Simulation summary

compound, space group, case, functional, theoretical band gap [eV], experiment
Cd2 Pb1 Se4 Sn1, "Pmmm, #47", -, HSE12s, 0.00, -
Be2 Ge2 P3 Sb1, "C2, #5", -, HSE12s, 1.04, -
Cu2 Gd1 O8 Y3, "Amm2, #38", -, DFT (PBEsol), 0.00, -
Al4 In1 N2 P3, "R3m, #160", under biaxial strain of -1% in the (0001) plane, B1WC, 0.61, -
S5 Te3 Ti4, "P3m1, #156", at the lattice parameters of Sn4S5Te3, MGGAC, 0.00, -
Ba3 Fe1 O9 Sn2, "P-3m1, #164", P = 5 GPa, sX-LDA, 0.00, -
Al2 C3 Ti5, "R-3m, #166", -1% uniaxial strain parallel to [11-20], r2SCAN meta-GGA, 0.00, -
Nb2 Pt1 S10 Sn2, "P-3m1, #164", P = 2 GPa, HSE06+D3(BJ), 0.00, -
Pb2ScBiO6, R-3, -0.75% uniaxial strain along [0001], optPBE-vdW, 1.66, -
Cu1 Ni6 W1, "P4/mmm, #123", -, HSEsol, 0.00, -
C7H9NO2S, "P1, #1", -, r2SCAN+rVV10, 4.30, -
Ne, "Im-3m, #229", -, rVV10, 11.72, "Ne (solid, Fm-3m): band gap 21.69 eV (0 K)"